Task: estimate the PBEsol result for LaTiAu2Zn in I-4m2.
Answer: c33 148.1 GPa, c44 34.32 GPa and ν (Hill average) 0.398

Q: What does PBEsol give for Ru3Ni3Ge2Si in P-62m?
A: The c33 is 375.9 GPa, the c44 is 112.0 GPa, the ν (Hill average) is 0.325, the polycrystalline longitudinal sound velocity is 6.169 km/s, the transverse sound velocity v_t of the polycrystalline aggregate is 3.142 km/s and the Θ_D (elastic) is 454.0 K.

Task: estimate the PBEsol result for Na2Mg2PAs in P4mm.
Answer: c33 69.58 GPa, c44 16.29 GPa, ν (Hill average) 0.251, polycrystalline longitudinal sound velocity 5.126 km/s, transverse sound velocity v_t of the polycrystalline aggregate 2.955 km/s and Θ_D (elastic) 349.0 K

Task: estimate the PBEsol result for TiZnSb in P4/nmm.
Answer: c33 109.1 GPa, c44 23.96 GPa, directionally averaged bare plasma frequency 4.224 eV, ħω_p,ab 4.458 eV, bare c-axis plasma frequency ω_p,c 3.711 eV and direction-averaged ρλ 10.45 10⁻¹⁶ Ω m²

Task: estimate the HSE06 result for VW2Mo5 in I4/mmm.
Answer: c33 523.7 GPa, c44 106.2 GPa, ν (Hill average) 0.303, polycrystalline longitudinal sound velocity 6.142 km/s, transverse sound velocity v_t of the polycrystalline aggregate 3.265 km/s and Θ_D (elastic) 438.4 K

Task: estimate the rVV10 result for ReSn2S2Se4 in P3m1.
Answer: c33 36.23 GPa, c44 8.50 GPa and ν (Hill average) 0.281

Task: estimate the rVV10 result for ZrSnS2Te2 in P3m1.
Answer: c33 29.36 GPa, c44 7.95 GPa and ν (Hill average) 0.337

Task: estimate the PBEsol result for In4GaAsSb4 in R3m.
Answer: c33 87.76 GPa, c44 20.34 GPa, ν (Hill average) 0.290, estimated Vickers hardness (empirical correlation) 3.407 GPa, polycrystalline longitudinal sound velocity 3.676 km/s and transverse sound velocity v_t of the polycrystalline aggregate 2.000 km/s

Q: What does PBEsol give for lithium hexafluorotitanate in P-31m?
A: The c33 is 128.7 GPa, the c44 is 42.74 GPa, the ν (Hill average) is 0.236, the polycrystalline longitudinal sound velocity is 5.974 km/s, the transverse sound velocity v_t of the polycrystalline aggregate is 3.509 km/s and the Θ_D (elastic) is 534.4 K.

Task: estimate the PBEsol result for RbCs2TeH in P4/mmm.
Answer: c33 29.06 GPa, c44 9.46 GPa, ν (Hill average) 0.210, polycrystalline longitudinal sound velocity 2.475 km/s, transverse sound velocity v_t of the polycrystalline aggregate 1.500 km/s and Θ_D (elastic) 147.7 K

Task: estimate the PBEsol result for Cs2SiClBr5 in I4mm.
Answer: c33 17.53 GPa, c44 7.63 GPa, ν (Hill average) 0.263, polycrystalline longitudinal sound velocity 2.143 km/s, transverse sound velocity v_t of the polycrystalline aggregate 1.215 km/s and Θ_D (elastic) 126.0 K

Q: What does PBEsol give for Hf2ZrAl6 in P6/mmm?
A: The c33 is 199.6 GPa, the c44 is 87.10 GPa, the ν (Hill average) is 0.240, the polycrystalline longitudinal sound velocity is 5.727 km/s, the transverse sound velocity v_t of the polycrystalline aggregate is 3.348 km/s and the Θ_D (elastic) is 426.5 K.

Task: estimate the PBEsol result for La2LuAlO6 in R-3.
Answer: c33 267.6 GPa, c44 27.09 GPa, ν (Hill average) 0.399, polycrystalline longitudinal sound velocity 5.293 km/s, transverse sound velocity v_t of the polycrystalline aggregate 2.173 km/s and Θ_D (elastic) 314.9 K

Task: estimate the PBEsol result for K2H6GeO6 in R-3.
Answer: c33 61.34 GPa, c44 27.99 GPa, ν (Hill average) 0.331, polycrystalline longitudinal sound velocity 4.618 km/s, transverse sound velocity v_t of the polycrystalline aggregate 2.322 km/s and Θ_D (elastic) 366.6 K

Task: estimate the HSE06 result for MnAl2Si in P63/mmc.
Answer: c33 270.8 GPa, c44 90.04 GPa, ν (Hill average) 0.250, polycrystalline longitudinal sound velocity 8.212 km/s, transverse sound velocity v_t of the polycrystalline aggregate 4.744 km/s and Θ_D (elastic) 660.7 K

Q: What does PBEsol give for TiMoIr3Co3 in P-4m2?
A: The c33 is 463.3 GPa, the c44 is 197.1 GPa, the ν (Hill average) is 0.260, the polycrystalline longitudinal sound velocity is 6.000 km/s, the transverse sound velocity v_t of the polycrystalline aggregate is 3.419 km/s and the Θ_D (elastic) is 484.5 K.

Q: What does PBEsol give for Sc2RuAgC in P4/mmm?
A: The c33 is 440.4 GPa, the c44 is 52.09 GPa, the directionally averaged bare plasma frequency is 3.906 eV, the ħω_p,ab is 3.571 eV, the bare c-axis plasma frequency ω_p,c is 4.503 eV and the direction-averaged ρλ is 13.46 10⁻¹⁶ Ω m².

Q: What does PBEsol give for SnGe3Pb8 in P3m1?
A: The c33 is 54.77 GPa, the c44 is 12.22 GPa, the ν (Hill average) is 0.345, the polycrystalline longitudinal sound velocity is 2.604 km/s, the transverse sound velocity v_t of the polycrystalline aggregate is 1.267 km/s and the Θ_D (elastic) is 128.6 K.

Task: estimate the PBEsol result for YHfPt4Zn2 in P-6m2.
Answer: c33 246.0 GPa, c44 49.01 GPa, ν (Hill average) 0.352, polycrystalline longitudinal sound velocity 4.070 km/s, transverse sound velocity v_t of the polycrystalline aggregate 1.945 km/s and Θ_D (elastic) 251.3 K

Task: estimate the HSE06 result for Ti4Ir in I4/m.
Answer: c33 269.6 GPa, c44 93.02 GPa, ν (Hill average) 0.281, polycrystalline longitudinal sound velocity 5.743 km/s, transverse sound velocity v_t of the polycrystalline aggregate 3.170 km/s and Θ_D (elastic) 417.9 K

Q: What does PBEsol give for Lu2ZrN3 in P-3m1?
A: The c33 is 416.5 GPa, the c44 is 174.6 GPa, the directionally averaged bare plasma frequency is 4.872 eV, the ħω_p,ab is 5.373 eV, the bare c-axis plasma frequency ω_p,c is 3.671 eV and the direction-averaged ρλ is 17.24 10⁻¹⁶ Ω m².

Q: What does PBEsol give for HfTaAg in P4/nmm?
A: The c33 is 205.6 GPa, the c44 is 81.83 GPa, the ν (Hill average) is 0.319, the polycrystalline longitudinal sound velocity is 4.075 km/s, the transverse sound velocity v_t of the polycrystalline aggregate is 2.103 km/s and the Θ_D (elastic) is 265.7 K.

Q: What does PBEsol give for TiNi2Si2 in I4/mmm?
A: The c33 is 310.9 GPa, the c44 is 76.85 GPa, the ν (Hill average) is 0.333, the polycrystalline longitudinal sound velocity is 6.827 km/s, the transverse sound velocity v_t of the polycrystalline aggregate is 3.417 km/s and the Θ_D (elastic) is 490.1 K.

Task: estimate the r²SCAN result for otavite (CdCO3) in R-3c (at 3 GPa).
Answer: c33 115.9 GPa, c44 41.20 GPa, ν (Hill average) 0.359, polycrystalline longitudinal sound velocity 5.811 km/s, transverse sound velocity v_t of the polycrystalline aggregate 2.727 km/s and Θ_D (elastic) 407.7 K